| Crystal | Space group | System | Theory | Remark | Result |
|---|---|---|---|---|---|
| Ca8Al3 | P-1 | neutral Ca vacancy defect (Vac_Ca), Wyckoff position 2i (0.27, 0.15, 0.8), Ca-rich limit | DFT (r2SCAN) | - | formation energy E_f 0.56 eV |
| Ba4In2Te2Se5 | P4/mbm | F on Te's site, in the growth that favours it most | r²SCAN+rVV10 with HSE06 band edges | - | formation energy (EF = Eg/2) 1.81 eV |
| Cu2Cr3GeS8 | R-3m | (10-11) surface, outermost layer half a plane of Cr, subsurface Cu | DFT (r2SCAN) | - | sphere-integrated magnetic moment of the topmost chromium atoms 2.90 μ_B |
| CaLaZn3 | Cmcm | (010) surface, ending in Ca over Zn | DFT (r2SCAN) | - | surface relaxation Δz of the outer Ca atoms (relative to the slab center, outward positive) -0.02 angstrom |
| Sb16Te3 | R-3m | (10-119) surface, outermost layer Sb16Te3, subsurface Sb16Te3 | r²SCAN+rVV10 | - | surface energy per unit area 0.46 J/m2 |
| ordered Mg0.75Zn0.25Te | P-43m | interstitial Mg (Mg_i) | hybrid DFT (HSE06) | further charges may be stable | (2+/+) level relative to the valence band maximum 2.25 eV; (2+/+) level's depth below the conduction band minimum 0.58 eV; (+/0) level relative to the valence band maximum 2.48 eV; (+/0) level's depth below the conduction band minimum 0.34 eV |
| Hf5C4N | Immm | dilute Sn impurity | DFT (r2SCAN) | it replaces Hf | heat of solution ΔH_sol at the solubility limit 3.78 eV; volume change 1.9 Å³ per solute atom |
| Sc6Rh7Al16 | Fm-3m | (110) surface, outermost layer half a plane of Al, subsurface 2 Sc | DFT (r2SCAN) | - | workfunction 4.03 eV |